DFT results

Si2N2O (Cmc21), vanadium (V, which isn't a vacancy) on Si's site, charge -1, spin 1, about C1 symmetry, nucleus: Si with 1 O at 1.63 Å and 3 N at 1.68 to 1.74 Å, 3.06 Å from the atom with the most spin / r2SCAN on HSE06 geometries / Voronoi spin population of the atom: 0.008 electrons
monoclinic zirconium(IV) oxide, pair made of an O monovacancy and a La substitutional on Zr, charge -2, spin 1/2, on the O site with 3 Zr at a mean 2.09 Å, about C1 symmetry, nucleus: Zr with 6 O at 2.16 to 2.46 Å, with the most spin / r2SCAN on HSE06 geometries / Voronoi spin population of the atom: 0.423 electrons
InGaZnO₄ (indium gallium zinc oxide) (No. 10), pair made of antisite Zn on the Ga sublattice and a Li substitutional on Zn, Ga and Zn ordered in rows, charge +1, spin 3/2, about C1 symmetry, nucleus: Ga with 5 O at 1.87 to 2.14 Å, 1.91 Å from the atom with the most spin / r2SCAN on HSE06 geometries / Voronoi spin population of the atom: -0.011 electrons
monoclinic HfO2 (P21/c), F on O's site next to Ti on Hf's site, charge 0, spin 1/2, on the O site with 3 Hf at a mean 2.08 Å, about C1 symmetry, nucleus: Hf with 7 O at 2.04 to 2.25 Å, 3.32 Å from the atom with the most spin / HSE06 hybrid DFT / Voronoi spin population of the atom: 0.001 electrons
3C-SiC (F-43m), Cu on Si's site, 3C polytype, charge 0, spin 3/2, about Td symmetry, nucleus: C with 4 Si at 1.88 to 1.89 Å, 4.76 Å from the atom with the most spin, mean of 12 alike / r2SCAN on HSE06 geometries / Voronoi spin population of the atom: 0.037 electrons
ZrSiO₄ (zirconium(IV) silicate) (No. 141), pair made of a H interstitial defect and a H interstitial defect, charge -1, spin 1/2, about C1 symmetry, nucleus: O with 1 Si at 1.61 Å and 2 Zr at 2.22 to 2.23 Å, 2.23 Å from the atom with the most spin / r2SCAN on HSE06 geometries (remark: this charge is never the stable one) / Voronoi spin population of the atom: 0.017 electrons
HfZrO4 (Pc), Y on Zr's site, polar orthorhombic phase, Hf and Zr in alternate (001) planes, charge +1, spin 1, about C1 symmetry, nucleus: Y with 8 O at 2.14 to 3.04 Å, part of the defect, 2.38 Å from the atom with the most spin / HSE06 hybrid DFT (remark: a lower, rearranged state exists) / Voronoi spin population of the atom: -0.005 electrons / s contribution to the site's PAW-sphere spin magnetisation: -0.001 electrons / net p-electron spin within the atom's projector augmented-wave sphere: -0.002 electrons / d-orbital spin population in the atom's PAW sphere: -0.008 electrons / f component of the site's PAW-sphere spin magnetisation: 0.001 electrons
diamond cubic elemental silicon, pair made of a Li interstitial defect and a Zn substitutional, charge 0, spin 1/2, about C1 symmetry, nucleus: Si with 4 Si at 2.36 to 2.37 Å, 7.69 Å from the atom with the most spin / PBEsol on HSE06 geometries (remark: probably depends on the cell's size) / Voronoi spin population of the atom: 0.019 electrons
alpha-aluminum(III) oxide, pair made of an Y substitutional on Al and a C substitutional on Al, charge 0, spin 1/2, about C1 symmetry, nucleus: Y with 7 O at 1.98 to 2.98 Å, part of the defect, 3.19 Å from the atom with the most spin / HSE06 hybrid DFT / Voronoi spin population of the atom: 0.006 electrons / s contribution to the site's PAW-sphere spin magnetisation: 0.002 electrons / net p-electron spin within the atom's projector augmented-wave sphere: 0.004 electrons / d-orbital spin population in the atom's PAW sphere: 0.006 electrons / f component of the site's PAW-sphere spin magnetisation: 0.001 electrons
zinc blende gallium monophosphide (No. 216), Ru substitutional on Ga, charge -1, spin 1, about C3v symmetry, nucleus: Ga with 4 P at 2.34 to 2.37 Å, 3.85 Å from the atom with the most spin, mean of 6 alike / HSE06 hybrid DFT (remark: the ground state is unsure) / Voronoi spin population of the atom: 0.029 electrons / s contribution to the site's PAW-sphere spin magnetisation: 0.008 electrons / net p-electron spin within the atom's projector augmented-wave sphere: 0.009 electrons / d-orbital spin population in the atom's PAW sphere: 0.007 electrons
zinc blende indium monophosphide (No. 216), pair made of a Si substitutional on In and antisite P on the In sublattice, charge +2, spin 1/2, about Cs symmetry, nucleus: In with 4 P at 2.54 to 2.63 Å, 6.7 Å from the atom with the most spin / DD-PBE0 on HSE06 geometries / Voronoi spin population of the atom: 0.026 electrons
zinc blende Si₀.₅Ge₀.₅ (No. 216), Mn interstitial defect, an ordered alloy, charge +1, spin 2, about C3v symmetry, nucleus: Ge with 4 Si at 2.39 to 2.47 Å and 1 Mn at 2.83 Å, 2.83 Å from the atom with the most spin, mean of 3 alike / DD-PBE0 on HSE06 geometries / Voronoi spin population of the atom: -0.004 electrons
cassiterite (tin(IV) oxide), Zn substitutional on Sn, charge +2, spin 2, about C2v symmetry, nucleus: Sn with 6 O at 2.06 to 2.10 Å, 4.24 Å from the atom with the most spin, mean of 4 alike / DD-PBE0 on HSE06 geometries (remark: a lower, rearranged state exists) / Voronoi spin population of the atom: 0.000 electrons
cubic yttrium sesquioxide (No. 206), pair made of a N substitutional on O and a Hf substitutional on Y, charge -1, spin 1/2, on the Y site with 6 O at a mean 2.28 Å, about C1 symmetry, nucleus: Hf with 1 N at 2.03 Å and 5 O at 2.09 to 2.35 Å, part of the defect, 3.58 Å from the atom with the most spin / DD-PBE0 on HSE06 geometries / Voronoi spin population of the atom: 0.004 electrons
h-boron nitride (No. 194), pair made of a Si substitutional on B and antisite B on the N sublattice, at the measured lattice, charge 0, spin 1/2, about Cs symmetry, nucleus: N with 3 B at 1.43 to 1.46 Å, 2.54 Å from the atom with the most spin, mean of 2 alike / r2SCAN on HSE06 geometries / Voronoi spin population of the atom: 0.027 electrons
C (carbon) (No. 227), Ni substitutional, charge 0, spin 1, about C3v symmetry, nucleus: Ni with 4 C at 1.76 to 1.77 Å, part of the defect and with the most spin / PBEsol on HSE06 geometries / Voronoi spin population of the atom: 0.723 electrons
β-Si3N4 (P63/m), Hf on Si's site next to a vacancy of N, charge -2, spin 1/2, on the N site with 3 Si at a mean 1.74 Å, about Cs symmetry, nucleus: Si with 4 N at 1.68 to 1.75 Å, 3.29 Å from the atom with the most spin / PBEsol on HSE06 geometries / Voronoi spin population of the atom: 0.008 electrons
diamond-cubic germanium, pair made of a F interstitial defect and the vacancy, at the measured lattice, charge -1, spin 1, about Cs symmetry, nucleus: Ge with 4 Ge at 2.45 Å, 2.45 Å from the atom with the most spin, mean of 2 alike / DD-PBE0 on HSE06 geometries (remark: the ground state is unsure; probably depends on the cell's size) / Voronoi spin population of the atom: 0.045 electrons
A-type lanthanum sesquioxide, pair made of a Zr substitutional on La and a F substitutional on O, charge -1, spin 1/2, on the O site with 6 La at a mean 2.73 Å, about C1 symmetry, nucleus: La with 7 O at 2.40 to 3.01 Å, 3.74 Å from the atom with the most spin / HSE06 hybrid DFT (remark: the cell is far too small for this state) / Voronoi spin population of the atom: 0.109 electrons / s contribution to the site's PAW-sphere spin magnetisation: 0.001 electrons / net p-electron spin within the atom's projector augmented-wave sphere: 0.005 electrons / d-orbital spin population in the atom's PAW sphere: 0.041 electrons / f component of the site's PAW-sphere spin magnetisation: 0.010 electrons
β-gallium sesquioxide (No. 12), pair made of a Zn substitutional on Ga and a Fe substitutional on Ga, charge +2, spin 3, on the Ga site with 4 O at a mean 1.84 Å and the Ga site with 6 O at a mean 2.00 Å, about C1 symmetry, nucleus: Fe with 6 O at 1.78 to 2.16 Å, part of the defect and with the most spin / PBEsol on HSE06 geometries (remark: the ground state is unsure; not a gapped ground state in this method) / Voronoi spin population of the atom: 3.175 electrons
zinc blende gallium monoarsenide, Au substitutional on Ga, charge +1, spin 3/2, about C3v symmetry, nucleus: Ga with 4 As at 2.45 to 2.47 Å, 4.04 Å from the atom with the most spin, mean of 3 alike / DD-PBE0 on HSE06 geometries (remark: the ground state is unsure) / Voronoi spin population of the atom: 0.020 electrons
tetragonal strontium titanium trioxide (No. 140), Pt substitutional on Ti, charge -1, spin 1/2, about C1 symmetry, nucleus: Ti with 6 O at 1.79 to 2.03 Å, 3.93 Å from the atom with the most spin / DD-PBE0 on HSE06 geometries (remark: some of the distortion may be the host's own) / Voronoi spin population of the atom: 0.051 electrons
wurtzite GaN (P63mc), Al on Ga's site next to Fe on Ga's site, charge 0, spin 5/2, about C1 symmetry, nucleus: Fe with 4 N at 1.96 to 1.97 Å, part of the defect and with the most spin / DD-PBE0 on HSE06 geometries / Voronoi spin population of the atom: 4.069 electrons
wurtzite aluminium nitride, Ta substitutional on Al, charge -1, spin 3/2, about Cs symmetry, nucleus: Al with 4 N at 1.85 to 1.92 Å, 2.93 Å from the atom with the most spin, mean of 2 alike / DD-PBE0 on HSE06 geometries (remark: sensitive to the k-mesh) / Voronoi spin population of the atom: 0.036 electrons